Calculations on an N atom (bonded to 2 C and Al, and to Mo of the surface; one of 3 alike) of intact adsorbed Al(NMe2)3 on uncovered (110) face of molybdenum (coverage 0.89 × 10¹⁴ cm⁻²) with r2SCAN+rVV10 yield a N–C bond length of 1.47 Å, a N–Al bond length of 1.90 Å, a d(N–Mo_surf) of 2.39 Å and a height h above the top non-H atom of the adsorbate-free slab of 2.5 Å.

Calculations on the transition structure for the gas-phase insertion reaction between Ti(CH3)Cl3 and SiCl2 to give Ti(SiCl2CH3)Cl3 (singlet reaction channel) with ωB97X-D3(BJ) yield a magnitude of the imaginary vibrational frequency of 83 cm⁻¹ and a net Hirshfeld charge on the first reactant moiety of 0.00 e.

With HSE06, we obtain for the Ti_Hf-O_i complex in HfO2 (Pca21, orthorhombic) (charge -1, spin 1/2, about C1 symmetry, nucleus: O with 3 Hf at 2.06 to 2.15 Å, 2.44 Å from the atom with the most spin) (remark: this charge is never the stable one; the electron may be partly the host's own) a ¹⁷O A-tensor eigenvalue of smallest magnitude of -1.17 MHz, an oxygen-17 hyperfine interaction tensor eigenvalue with the middle absolute value of -1.28 MHz, a ¹⁷O HFC principal value Aii (greatest in magnitude) of -20.3 MHz and a core-polarisation term of the isotropic ¹⁷O HFCC of 5.17 MHz.

Calculations on a regular Si atom (as a self-trapping site) near the interface of HfO2/SiO2 on Si(001) (model 2) (d = 1.9 Å into a-SiO2 from interface #1, Si(001) (upper face)/SiO2, site CN = 4 (to O)) with HSE06 (remark: one site in one model; shallow levels aren't counted) yield a charge state of lowest formation energy over the whole Si band gap of 0.00 e.